Simulation summary

We ran hybrid DFT (HSE06) on Pd on Hf's site in monoclinic HfO2 (P21/c) (remark: less sure for a partly filled d or f shell; the host's gap may be too narrow) and found that its (2-/3-) charge transition level above the VBM is 4.36 eV, its (2-/3-) charge transition level below the CBM is 1.32 eV, its (3-/4-) charge transition level above the VBM is 5.24 eV and its (3-/4-) charge transition level below the CBM is 0.44 eV.

We ran RPBE on P_Mo substitutional defect at the coincidence-site interface of tetragonal-phase MoSi2(110) and Ti-terminated TiN(111) (1 solute per 0.71 nm², 4:9 surface unit cell match, twist angle 0.1°, TiN strain 0.9% and 0.6%) (remark: the same calculation in r2SCAN missed its lab check; an idealized interface, with no sites tried inside the TiN; the conductor would break within itself first) and found that its ΔW_sep per solute atom (Rice-Wang), solute on the TiN fracture surface, negative for embrittlement is -2.41 eV.

When the gas-phase dissociative electron attachment e⁻ + InCl2(OCH2CF3) → InCl(OCH2CF3)⁻ + Cl is calculated with r²SCAN-D4//ωB97X-D3(BJ) (remark: not checked against measurements), the thermochemical onset at 0 K is 0.44 eV.

We ran r²SCAN+rVV10 on initially clean Al(110) after adsorption of 17.8 Cl atoms per nm² (0.90 nm² supercell) (remark: a rebuilt layer, which a real surface needn't reach; this method missed its lab check on level shifts) and found that its surface work function is 5.89 eV and its work function shift with respect to the unmodified surface is 1.71 eV.

We ran DFT (r2SCAN) on an additional O atom in a-Ta2N (single structural model, most stable position, neighboring tantalum atoms at 2.07, 2.11, 2.12 and 2.14 Å, no zero-point correction) (remark: not checked against measurements; the glass itself settled at a site, which makes this unsure; a learned potential made the glass) and found that its solution energy per atom at the energetically most favourable site, relative to spin-triplet O2(g) is -4.28 eV.

We ran DFT (r2SCAN) on a Si dangling bond (backed by two O and one Si) near the interface of SiO2 on Si(001) (model 2) (0.9 Å into the amorphous SiO2 from interface 1, total charge +1, reaction: Si-H + H in a bond of the channel → bare Si + H2) (remark: one path at one site in one model; the bonds that change differ from those named; the same calculation in HSE06 missed its lab check) and found that its activation barrier in the forward direction is 1.36 eV.

We ran optB88-vdW//rev-vdW-DF2 on Al(CH3)_ads + H_ads → Al_ads + CH4_ads on the (110) surface of molybdenum (remark: this method puts whole depositions too far uphill) and found that its reaction energy relative to isolated adsorbed species, without coadsorbate interactions is 0.66 eV.

When dissociative electron attachment to gas-phase Pt(OH)2 forming OH⁻ and Pt(OH) is calculated with CCSD(T)//ωB97X-D3(BJ) (remark: not checked against measurements; a ground state's spin is unsure), the thermochemical onset at 0 K is 1.67 eV.